DFT results

Within HSE12+SOC, Ba₂AgIrS₄ [Amm2, No. 38] (2:2 superlattice) is found to have a density of states within about 0.4 eV of the Fermi level of 0.195 states/eV per atom. Sc3TiNiPt [Pmma] (2 + 2 superlattice) was studied in TM, where its density of states within about 0.4 eV of the Fermi level equals 0.934 states/eV per atom. ordered K₀.₅Na₀.₅CdBi [P-3m1, No. 164] was studied in DFT (PBEsol), where its density of states within about 0.4 eV of the Fermi level equals 0.114 states/eV per atom. Within DFT (PBEsol), HfZrB [P2/c, No. 13] (2:2 superlattice) is found to have a density of states within about 0.4 eV of the Fermi level of 0.623 states/eV per atom. Within OFR2, ordered Mo₀.₅W₀.₅Pt₂ [Pmmm, No. 47] (1:1 superlattice) is found to have a density of states within about 0.4 eV of the Fermi level of 0.561 states/eV per atom. Within SCAN+rVV10, AgAuF4 [Pmmm] (1 + 1 superlattice) is found to have a density of states within about 0.4 eV of the Fermi level of 0.417 states/eV per atom. Within SOGGA, CoNiSi₂ [P2₁/m, No. 11] (1:1 superlattice) is found to have a density of states within about 0.4 eV of the Fermi level of 0.391 states/eV per atom. HfMn4Zn [F-43m] was studied in HSE06 hybrid DFT, where its density of states within about 0.4 eV of the Fermi level equals 0.722 states/eV per atom.